Computed values

Compound; Space group; Case; Theory; Result
WPt3; I4/mmm; -; LDA; "near-Fermi-level density of states (DOS, window half-width ≈ 0.2 eV) 0.721 states/eV per atom; ⟨vF⟩ 4.090 10⁵ m/s"
Ag; -; (111) face, 12.0 Å thick; PBE+D3(BJ); near-Fermi-level density of states (DOS, window half-width ≈ 0.2 eV) 0.279 states/eV per atom
W; -; (110) face, 4.5 Å thick; LDA; near-Fermi-level density of states (DOS, window half-width ≈ 0.2 eV) 0.975 states/eV per atom
HfTaN2; P-6m2; (11-20) face, 6.1 Å thick; vdW-DF2; near-Fermi-level density of states (DOS, window half-width ≈ 0.2 eV) 0.453 states/eV per atom
CoCuAl2; P4/mmm; (110) face, 10.2 Å thick; LDA; "near-Fermi-level density of states (DOS, window half-width ≈ 0.2 eV) 0.619 states/eV per atom; maximum site-projected spin moment 0.012 μB"
CoNiSi4; R-3m; (11-20) surface, 7.5 Å film; PBE; near-Fermi-level density of states (DOS, window half-width ≈ 0.2 eV) 0.434 states/eV per atom
Li4Cu2AgAl; R-3m; (11-20) face, 6.4 Å thick; PBEsol; near-Fermi-level density of states (DOS, window half-width ≈ 0.2 eV) 0.441 states/eV per atom
Ta2Nb2C3; R3m; (11-20) face, 4.7 Å thick; r2SCAN; near-Fermi-level density of states (DOS, window half-width ≈ 0.2 eV) 0.543 states/eV per atom
Ru3Sb; Pm-3m; (111) face, 9.0 Å thick; PBE; near-Fermi-level density of states (DOS, window half-width ≈ 0.2 eV) 1.617 states/eV per atom
TiPtSiGe; Pmn21; (100) surface, 5.5 Å film; LDA; near-Fermi-level density of states (DOS, window half-width ≈ 0.2 eV) 0.845 states/eV per atom
MoReS4; Cm; -; LDA; near-Fermi-level density of states (DOS, window half-width ≈ 0.2 eV) 0.432 states/eV per atom
4Hc-TaSe2; -; freestanding sheet, 1-layer slab; PBE+D3(BJ); near-Fermi-level density of states (DOS, window half-width ≈ 0.2 eV) 0.806 states/eV per atom
rock-salt LuBi; Fm-3m; (001) face, 12.3 Å thick; WC; near-Fermi-level density of states (DOS, window half-width ≈ 0.2 eV) 0.157 states/eV per atom
Fe4Co; I4/mmm; -; LDA; "near-Fermi-level density of states (DOS, window half-width ≈ 0.2 eV) 0.975 states/eV per atom; spin polarization near the Fermi level 11.12 %; maximum site-projected spin moment 2.442 μB"
Au; -; (111) face, 7.2 Å thick; r2SCAN; near-Fermi-level density of states (DOS, window half-width ≈ 0.2 eV) 0.303 states/eV per atom
beta′-MgAg; -; (110) face, 7.0 Å thick; LDA; near-Fermi-level density of states (DOS, window half-width ≈ 0.2 eV) 0.462 states/eV per atom
FeB-type YPt; Pnma; -; LDA; near-Fermi-level density of states (DOS, window half-width ≈ 0.2 eV) 0.576 states/eV per atom
TaWMo3; Cm; (010) surface, 4.5 Å film; PBEsol; near-Fermi-level density of states (DOS, window half-width ≈ 0.2 eV) 1.127 states/eV per atom
ZrTaC2; P4/mmm; -; r2SCAN; "near-Fermi-level density of states (DOS, window half-width ≈ 0.2 eV) 0.263 states/eV per atom; ⟨vF⟩ 8.092 10⁵ m/s"
RuCoNiSi6; Imm2; (100) face, 7.6 Å thick; PBE; near-Fermi-level density of states (DOS, window half-width ≈ 0.2 eV) 0.496 states/eV per atom
PdTeSe; P3m1; (11-20) face, 9.8 Å thick; r²SCAN+rVV10; near-Fermi-level density of states (DOS, window half-width ≈ 0.2 eV) 0.254 states/eV per atom
Hf2TiSe3Te3; Cm; freestanding sheet, 2L; vdW-DF-C09; near-Fermi-level density of states (DOS, window half-width ≈ 0.2 eV) 0.247 states/eV per atom
BaAlSi; P-6m2; (11-20) face, 10.7 Å thick; SCAN; near-Fermi-level density of states (DOS, window half-width ≈ 0.2 eV) 0.545 states/eV per atom
Pd3Zn; P63/mmc; (0001) face, 4.5 Å thick; PBE; near-Fermi-level density of states (DOS, window half-width ≈ 0.2 eV) 1.015 states/eV per atom